Simulation summary

GGA-PBEsol run on Co3Pd4Ni3 (Cm, no. 8) finished: magnetic moment = 0.90 μB per atom
r²SCAN run on AgNiW2O8 (C2/c, no. 15) finished: magnetic moment = 0.16 μB per atom
PBE+D3(BJ) run on VZr3S2Se6 (Pm), on the lattice of HfZr3S2Se6 finished: magnetic moment = 0.09 μB per atom
WC run on PrSbTe (P4/nmm, no. 129) finished: magnetic moment = 0.63 μB per atom